DFT results

r2SCAN gives Ac2 Mn2 O3 Se2 (I4/mmm, #139) a minimum Mn–O interatomic distance of 2.09 Å, a minimum Ac–O interatomic distance of 2.46 Å and a minimum Mn–Se interatomic distance of 2.80 Å.

r²SCAN+U predicts that Ca1 Co1 F6 Na2 (P21/c, #14) has a magnetic moment of 0.30 Bohr magnetons per atom.

r2SCAN gives Ce1 Rh2 Si2 (I4/mmm, #139) (remark: metallic, and in good metals electrons carry most of the heat) a B/G of 1.48, a longitudinal sound velocity vL of 5.75 km s⁻¹, a sound velocity vT (shear mode) of 3.43 km s⁻¹, a Debye-averaged speed of sound of 3.80 km s⁻¹, a Debye temperature of 440 K and a minimum lattice thermal conductivity κ_min of 1.1 W/mK.

r2SCAN predicts that Cu1 Mg3 Pt2 (Cmmm, #65) has a G of 30.5 GPa, a Young's modulus E of 83.8 GPa, a Poisson ratio of 0.37, a crystallographic density Dx of 9.45 g/cm³, an incompressibility K of 111 GPa and a universal anisotropy index (5G_V/GR + KV/KR − 6) of 12.

r2SCAN predicts that Al2 Sb1 Ti5 (I4/mcm, #140) has a D(EF) of 0.84 per eV per atom.

r²SCAN+SOC predicts that C6H16Cl2N12O (Cmc21, #36) has a r2SCAN+SOC band gap of 4.72 eV.

r2SCAN predicts that Na1 P2 Rh1 Tc1 (I-4m2, #119) has a D(EF) of 0.54 per eV per atom.

r²SCAN+rVV10 gives Na3 Te8 Th1 Y3 (R-3m, #166) an Y 4d PDOS per atom integrated over occupied states of 1.8, a Th 6d PDOS per atom integrated over occupied states of 2.4, a Th 5f PDOS per atom integrated over occupied states of 0.6, an occupied Th 5f band centre relative to the VBM of -0.91 eV, a Te 5s PDOS per atom integrated over occupied states of 1.7 and an occupied Te 5s band centre relative to the VBM of -10.09 eV.

r²SCAN+rVV10 predicts that C10H12BrNO4 (P-1, #2) has a C 2p PDOS per atom integrated over occupied states of 2.8, an occupied C 2p band centre relative to the VBM of -4.26 eV, a H 1s PDOS per atom integrated over occupied states of 0.7, an occupied H 1s band centre relative to the VBM of -5.12 eV, an O 2p PDOS per atom integrated over occupied states of 4.4 and an occupied O 2p band centre relative to the VBM of -2.91 eV.

HSE06 gives Ag1 Ba3 O8 Si2 (C2/m, #12) a magnitude of the largest Ag magnetic moment within atomic spheres of 0.51 μ_B and a magnitude of the largest O magnetic moment within atomic spheres of 0.11 μ_B.

r²SCAN+U gives CrVO4 (C2/m) a theoretical slope of the minimum direct gap vs. ln(V/V0) of 2.70 eV, a volume dependence of the magnetic moment, ∂ln m/∂ln V of -0.05 and an incompressibility K of 158 GPa. Measurements on CrVO4 (CrVO4-type, Cmcm) find a bulk modulus of 63 GPa.

r²SCAN+U gives Ce3 Hf1 O7 (Cmcm, #63) a minimum Hf–O interatomic distance of 2.08 Å and a minimum Ce–O interatomic distance of 2.26 Å.